When Fe5Ga (space group C2/m) is calculated with r2SCAN, the lattice constant a is 3.982 Å, the lattice constant b is 11.91 Å and the lattice constant c is 3.065 Å.
We ran PBEsol on triclinic Sb3AsN4O4 (space group P1) and found that its mean electron mass is 0.48 m_e.
We ran HSE06 on the tetragonal ScFe4Si2(001) surface (space group P4_2/mnm) (film thickness 7.4 Å) (remark: doubtful) and found that its work function is 4.43 eV.
We ran LDA+SOC on Lu substituting for U (Lu_{U}) in cubic USi3 (space group Pm-3m) (1 out of 8) and found that its substitution energy is 0.38 eV.
We ran PBEsol on the monoclinic PdNi4(001) surface (space group C2/m) (film thickness 10.6 Å) and found that its surface energy is 2.77 J/m2.
When rhombohedral SrCa2Zn9 (space group R-3m) is calculated with PBEsol, the bulk modulus is 60 GPa.
We ran BEEF-vdW on a neutral Fe vacancy (V_{Fe}) in Heusler TiFe2Ga (pure-element reservoirs, 32-atom supercell) (remark: doubtful: it includes the strain energy of another functional's geometry) and found that its defect formation energy is 1.38 eV.
When In substituting for Al (In_{Al}) (next to 3 Al, 1 Hf and 12 Mn) in trigonal HfMn8Al3 (space group P3m1) (1 out of 9) is calculated with PBEsol, the substitution energy is 1.29 eV.
We ran HSE06 on a (010) film of SiS2 (~12 Å thick, outermost S replaced by Se) and found that its calculated band gap is 3.28 eV.
We ran r2SCAN on the orthorhombic La3PdGe3(100) surface (space group Imm2) (film thickness 10.6 Å) and found that its calculated band gap is 0.00 eV.
When the (11-20) surface of Rb3OI (space group P63/mmc) (15.4 Å film) is calculated with HSEsol+SOC, the ionization energy is 2.59 eV.
We ran PET-OMat-S (machine-learned potential) on Sb substituting for Te (Sb_{Te}) in monoclinic PtSeTe (space group C2/m) (1 out of 12) and found that its substitution energy is 0.10 eV.
When orthorhombic NbW4Mo2 (space group Fmm2) is calculated with PET-OMAD-S (machine-learned potential), the shear modulus (Hill average) is 99.71 GPa, the Young's modulus (Hill average) is 265.4 GPa, the Poisson's ratio (Hill average) is 0.331, the longitudinal speed of sound in a polycrystal is 5.076 km/s, the transverse speed of sound in a polycrystal is 2.554 km/s and the elastic Debye temperature is 339.6 K.
We ran optB88-vdW on a neutral Hf interstitial (Hf_{i}) in hexagonal Hf3GeN2 (space group P6_3/mmc) (pure-element reservoirs, 48-atom supercell) (remark: doubtful: it includes the strain energy of another functional's geometry) and found that its defect formation energy is 3.53 eV.
When Te substituting for Cl (Te_{Cl}) in rhombohedral Na3InCl6 (space group R-3) (1 out of 18) is calculated with HSE06, the lattice constant a is 7.102 Å, the lattice constant c is 18.09 Å, the mean distance from the doped site to its 4 nearest neighbours is 3.137 Å and the change in volume per atom is 2.933 %.
We ran r2SCAN on Al substituting for Ga in LaRh2GaGe (space group I4mm) (1 in 5) and found that its density of states within about 0.4 eV of the Fermi level is 0.476 states/eV per atom.